First-principles data

According to r2SCAN+rVV10, the ScPt3(100)/PdAs2(100) interface has a separation work of 2.66 J m-2, a shortest interatomic distance across the interface of 2.36 Å and a CPD of -0.52 eV.
According to r2SCAN+rVV10, Zn(0001) on V2O5(001) (shcherbinaite structure) (remark: this method failed its lab check) has an ideal work of separation (W_sep) of 0.67 J m-2, a work of adhesion (capped at twice the metal surface energy) of 0.67 J m-2 and a contact angle (CA) of 81 deg.
According to r2SCAN+rVV10, the ScF3(100)/Cu2CdSnS4(001) interface has a separation work of 0.35 J m-2, a shortest interatomic distance across the interface of 2.27 Å and an interface dipole potential step ΔV of 0.03 eV.
According to r2SCAN+rVV10, the NiSi2(110)/BP(110) interface (remark: this method failed a lab check: work of separation) has a separation work of 2.39 J m-2.
At the r2SCAN+rVV10 level, Re(0001) on CaF2(110) (fluorite structure) (remark: this method failed a lab check: a work of adhesion's change between two substrates) shows an ideal work of separation (W_sep) of 0.54 J m-2, a work of adhesion (capped at twice the metal surface energy) of 0.54 J m-2 and a contact angle (CA) of 146 deg.
According to r2SCAN+rVV10, the CaP(10-10)/BiFeO3(11-20) interface has a separation work of 2.24 J m-2, a shortest interatomic distance across the interface of 2.18 Å and an interface dipole potential step ΔV of -1.01 eV.
At the r2SCAN+rVV10 level, the Ga7Te10(01-12)/BeS(110) interface shows a separation work of 0.29 J m-2, a shortest interatomic distance across the interface of 2.45 Å and an interface dipole potential step ΔV of 0.07 eV.
At the r2SCAN+rVV10 level, the cubic CdSe(110)/InGaAs2(100) [zincblende (110)] interface, coincidence cell 3 shows a separation work of 0.50 J m-2, a shortest interatomic distance across the interface of 2.44 Å and an interfacial dipole shift of 0.14 eV.
According to r2SCAN+rVV10, the CeO2(111)/Bi2O2Se(101) interface has a separation work of 0.41 J m-2, a shortest interatomic distance across the interface of 2.56 Å and an interface dipole potential step ΔV of 0.06 eV.
At the r2SCAN+rVV10 level, the TiIr3(111)/ZrB12(111) interface shows a separation work of 6.14 J m-2, a shortest interatomic distance across the interface of 2.18 Å and a CPD of -0.07 eV.
According to r2SCAN+rVV10, the ZrTe2(0001)/Au(111) interface has a separation work of 0.82 J m-2, a shortest interatomic distance across the interface of 2.76 Å and a CPD of -0.26 eV.
At the r2SCAN+rVV10 level, P4/mbm Hf3Si2(111) on P63mc GaN(10-10) (remark: this method failed a lab check: work of separation) shows a separation work of 3.00 J m-2.
According to r2SCAN+rVV10, the CaSO4(010)/RuIn3(001) interface has a separation work of 0.37 J m-2, a shortest interatomic distance across the interface of 2.55 Å and an interface dipole potential step ΔV of -0.20 eV.
At the r2SCAN+rVV10 level, the TiRe(110)/Cu6Sn5(001) interface shows a separation work of 3.24 J m-2, a shortest interatomic distance across the interface of 2.50 Å and a CPD of 0.45 eV.
According to r2SCAN+rVV10, the Fe2B(001)/PaN(100) interface has a separation work of 5.06 J m-2, a shortest interatomic distance across the interface of 1.52 Å and a CPD of 2.65 eV.
At the r2SCAN+rVV10 level, the SrMg2N2(0001)/CdAs2(100) interface shows a separation work of 0.76 J m-2, a shortest interatomic distance across the interface of 2.19 Å and an interface dipole potential step ΔV of -1.38 eV.
According to r2SCAN+rVV10, the CaF2(110)/TbNiSb(110) interface has a separation work of 0.80 J m-2, a shortest interatomic distance across the interface of 2.32 Å and an interface dipole potential step ΔV of -2.22 eV.
At the r2SCAN+rVV10 level, the FePd(100)/SrTa2O6(100) interface (remark: this method failed a lab check: work of separation) shows a separation work of 1.13 J m-2.
According to r2SCAN+rVV10, the TiW(111) [bcc (111)]/YSF(0001) interface (remark: this method failed a lab check: work of separation) has a separation work of 1.79 J m-2.
At the r2SCAN+rVV10 level, the Ta3AlC2(0001)/LuPd(111) interface shows a separation work of 3.35 J m-2, a shortest interatomic distance across the interface of 2.64 Å and a CPD of 1.14 eV.
According to r2SCAN+rVV10, the interface between Ga(010) and B-type pentoxide-structured Nb2O5(111) (remark: this method failed a lab check: a work of adhesion's change between two substrates) has an ideal work of separation (W_sep) of 0.82 J m-2, a work of adhesion (capped at twice the metal surface energy) of 0.82 J m-2 and a contact angle (CA) of 112 deg.
At the r2SCAN+rVV10 level, the FeB(110)/Sr3As4(110) interface (remark: this method failed a lab check: work of separation) shows a separation work of 1.96 J m-2.
At the r2SCAN+rVV10 level, the Cr3Si(110)/ScPtSb(110) interface (remark: this method failed a lab check: work of separation) shows a separation work of 3.27 J m-2.
At the r2SCAN+rVV10 level, the InOF(101)/TaRuSb(110) interface shows a separation work of 2.26 J m-2, a shortest interatomic distance across the interface of 1.90 Å and an interface dipole potential step ΔV of 0.70 eV.